BiNb6Te (#200), H_i | revTPSS (remark: in a cell of 8 atoms) | binding energy of one added H atom -0.05 eV | volume that one added H atom takes up 3.3 Å³
SnIrSb (#216), H_i | DFT-r2SCAN | binding energy of one added H atom -0.87 eV | volume that one added H atom takes up 5.7 Å³ | change of the cell's net moment with one H atom added 0.00 μB
Ru2YP2 (#139), H_i | DFT-r2SCAN | binding energy of one added H atom -0.84 eV | volume that one added H atom takes up 3.5 Å³ | change of the cell's net moment with one H atom added 0.00 μB
zinc-blende InSb (F-43m), interstitial H | r2SCAN+rVV10 | binding energy of one added H atom -1.58 eV | volume that one added H atom takes up 25.7 Å³ | change of the cell's net moment with one H atom added 0.00 μB
Ga2Ni12CoSb (#139), H_i | DFT-r2SCAN | binding energy of one added H atom 0.18 eV | volume that one added H atom takes up 1.6 Å³ | change of the cell's net moment with one H atom added -1.15 μB | net moment lost on adding one H atom 1.15 μB
Be2SnSiN4 (Pc), interstitial H | DFT-r2SCAN | binding energy of one added H atom -2.31 eV | volume that one added H atom takes up 9.8 Å³ | change of the cell's net moment with one H atom added 0.94 μB
VTi4N5 (#194), H_i | DFT-r2SCAN | binding energy of one added H atom -1.55 eV | volume that one added H atom takes up 2.9 Å³ | change of the cell's net moment with one H atom added 1.12 μB
NiScB4 (#139), H_i | DFT-r2SCAN | binding energy of one added H atom 0.03 eV | volume that one added H atom takes up 2.5 Å³ | change of the cell's net moment with one H atom added 0.00 μB
PdLa2 (#62), H_i | DFT-r2SCAN | binding energy of one added H atom 0.75 eV | volume that one added H atom takes up 6.4 Å³ | change of the cell's net moment with one H atom added 0.00 μB
Gd3Be2AlO8 (P21/c), interstitial H | DFT-r2SCAN (remark: may include the filling of a band) | binding energy of one added H atom -2.22 eV
ReW2Si6 (#69), H_i | DFT-r2SCAN | binding energy of one added H atom -2.05 eV | volume that one added H atom takes up 3.8 Å³ | change of the cell's net moment with one H atom added 0.00 μB
HfMgAs2 (#58), H_i | DFT-r2SCAN | binding energy of one added H atom -0.94 eV | volume that one added H atom takes up 1.5 Å³ | change of the cell's net moment with one H atom added 0.00 μB
CrIn2Te4 (#5), H_i | DFT-r2SCAN | binding energy of one added H atom -0.51 eV | volume that one added H atom takes up -2.5 Å³ | change of the cell's net moment with one H atom added 0.95 μB
Nb6Lu3C8 (#162), H_i | DFT-r2SCAN | binding energy of one added H atom 1.29 eV | volume that one added H atom takes up -0.4 Å³ | change of the cell's net moment with one H atom added 0.00 μB
Sn5Pt8Th10 (#42), H_i | DFT-r2SCAN | binding energy of one added H atom 0.96 eV | volume that one added H atom takes up 3.8 Å³ | change of the cell's net moment with one H atom added -1.11 μB
SrZrO3 (Pnma), interstitial H | DFT-r2SCAN (remark: may include the filling of a band) | binding energy of one added H atom -2.53 eV
SnAl2BeAs4 (#121), H_i | r2SCAN+rVV10 (remark: may include the filling of a band) | binding energy of one added H atom -1.62 eV
Co3GeSi2 (#191), H_i | DFT-r2SCAN (remark: in a cell of 12 atoms) | binding energy of one added H atom 0.04 eV | volume that one added H atom takes up 1.6 Å³
MnBe2Y2Si2O10 (#14), H_i | r2SCAN+U | binding energy of one added H atom -2.15 eV | volume that one added H atom takes up 4.2 Å³ | change of the cell's net moment with one H atom added 1 μB
Mg5Sc (#156), H_i | DFT-r2SCAN | binding energy of one added H atom 1.09 eV | volume that one added H atom takes up 1.4 Å³ | change of the cell's net moment with one H atom added 0.49 μB
2H-TaLiS2, H_i | DFT-r2SCAN | binding energy of one added H atom -1.24 eV | volume that one added H atom takes up 3.8 Å³ | change of the cell's net moment with one H atom added 0.00 μB
Mg3SnN (Pm-3m), interstitial H | DFT-r2SCAN | binding energy of one added H atom -0.36 eV | volume that one added H atom takes up 9.1 Å³ | change of the cell's net moment with one H atom added 0.00 μB
Ni2Y3Lu3 (#26), H_i | DFT-r2SCAN | binding energy of one added H atom 0.96 eV | volume that one added H atom takes up 2.3 Å³ | change of the cell's net moment with one H atom added -1.2 μB
TaSi2 (#139), H_i | DFT-r2SCAN | binding energy of one added H atom -0.33 eV | volume that one added H atom takes up 2.5 Å³ | change of the cell's net moment with one H atom added 0.00 μB